{"formula": "boron atom adsorbed on the (111) surface of platinum", "case": "2.1 B/nm², most stable site", "xc": "rev-vdW-DF2", "remark": "this method missed its lab check on pure metals", "energy change on dissociating gaseous BH3 into one B adatom and 3/2 H2(g) (negative if energy is released) [eV]": -1.61}
{"formula": "hexafluorobutadiene adsorbed on α-cristobalite SiO2(101) with 4.9 Si-CH3 per nm²", "case": "coverage 0.61 per nm², intact", "xc": "r2SCAN+rVV10", "remark": "not checked against measurements; at best metastable, as a reacted form is lower in r2SCAN+rVV10", "adsorption energy (negative if bound) [eV]": -0.33}